{"compound": "Ru₂CoNiAl₄", "space_group": "#166", "system": "point defect Mn(Ru), 1 of 8 replaced", "method": "DFT (PBEsol)", "substitution energy E_sub [eV]": 1.32}
{"compound": "TiMoNH", "space_group": "R3m", "method": "PET-OMat-S (machine-learned potential)", "C44 [GPa]": 120.2, "Poisson's ratio νH in the Hill approximation": 0.293, "polycrystalline longitudinal sound velocity [km/s]": 7.575, "transverse wave speed cT in a polycrystalline solid [km/s]": 4.096, "Debye temperature from elastic constants [K]": 646.1}
{"compound": "Ba₂CuHgS₄", "space_group": "#123", "system": "point defect Bi(Hg), 1 of 4 replaced", "method": "PBE+D3(BJ)", "remark": "doubtful", "DOS within ~0.4 eV of EF [states/eV per atom]": 0.209}
{"compound": "Cs₄GaB₃Se₁₂", "space_group": "#1", "method": "SevenNet-0 (machine-learned potential)", "transverse wave speed cT in a polycrystalline solid [km/s]": 0.911, "Debye temperature from elastic constants [K]": 95.61}
{"compound": "(110)-oriented Ti₂MoAl surface", "space_group": "#225", "system": "6.7-Å-thick slab", "method": "DFT (PBEsol)", "average nearest-neighbor distance [Å]": 2.656, "height difference between the highest and lowest nuclei in the film [Å]": 4.444, "min. internuclear distance [Å]": 2.578}
{"compound": "B₂PN", "space_group": "#115", "method": "DFT (PBE)", "G_VRH [GPa]": 210.4, "isotropic Young's modulus in the Voigt–Reuss–Hill (VRH) scheme [GPa]": 479.1, "C11 [GPa]": 498.2, "C12 [GPa]": 35.74}
{"compound": "AlInO₃", "space_group": "#161", "method": "DFT (PBEsol)", "remark": "doubtful", "mh* (harmonic average over directions) [m0]": 2.757}
{"compound": "AgCu₂AuSn₂", "space_group": "#107", "method": "DFT (PBE)", "mean atomic volume [Å3/atom]": 18.9}
{"compound": "(112̄0)-oriented 9R-ZnS surface", "system": "5.7-Å-thick slab", "method": "DFT (PBEsol)", "surface energy [J m-2]": 0.53}
{"compound": "Si5Ge3", "space_group": "P-43m", "system": "N substituting for Si (next to 3 Ge and 1 Si), 1 in 20", "method": "DFT (PBEsol)", "remark": "doubtful", "substitution energy E_sub [eV]": 1.49}
{"compound": "(010)-oriented Ga₃PAsSb surface", "space_group": "#8", "system": "8.1-Å-thick slab", "method": "DFT (PBEsol)", "calculated minimum direct band gap [eV]": 1.011}
{"compound": "rutile HfO₂", "method": "HSE06 hybrid DFT", "calculated largest spacing between adjacent energy levels near the Fermi level [eV]": 5.550, "calculated energy gap between occupied and unoccupied states [eV]": 5.550, "experiment": "HfO2 (monoclinic, P21/c): band gap 5.7 eV"}